DFT results

a-HfO2 with OH coverage of 6.7 nm⁻², F atom (bonded to Hf; accepting an H bond from O) of intact adsorbed HfF4, coverage 0.84 per nm² | HSE06 ΔSCF on r2SCAN+rVV10 geometries (remark: not checked against measurements; one small patch, and a learned potential made the glass) | core-level F 1s binding-energy shift (relative to F bonded to Hf in gaseous HfF4): -3.35 eV
alpha-quartz SiO2, Ge_Si-F_i pair, charge -1, atom: F with 1 Ge at 1.84 Å, part of the defect | HSE06 ΔSCF on r2SCAN geometries (remark: such values missed their lab check, which had only other elements) | core-level F 1s binding-energy shift (relative to F on O's site at charge +1): -7.54 eV
α-Al2O3 (0001) (hydroxylated, bridging OH: 15.3 nm⁻²), F atom (in F4HMoO; bonded to Mo; accepting an H bond from O; one of 3 alike) of the adsorbed product of the step O-MoF5* + H2O → O-MoF4(OH)* + HF (earlier: MoF6 binds at O-H and loses F as HF), coverage 0.73 per nm² | r2SCAN ΔSCF on r2SCAN+rVV10 geometries (remark: not checked against measurements; the product may have lower forms; less sure, as electrons probably drifted into a level that the hole pulls down) | core-level F 1s binding-energy shift (relative to F bonded to Mo in gaseous MoF6): -3.63 eV | final-state (screening) part of the F 1s shift (relative to F bonded to Mo in gaseous MoF6): -0.98 eV